When the (001) surface plane of C2 Nd1 O6 (space group C2/c, monoclinic) is calculated with r²SCAN, the E<sub>vac</sub> − E<sub>F</sub> is 7.64 eV.
We ran PBEsol on the (100) surface plane of B20 cobalt monosilicide (ISPIN = 1) and found that its E<sub>vac</sub> − E<sub>F</sub> is 4.63 eV. Experiment gives CoSi (P213) a work function of 4.87 eV (polycrystal).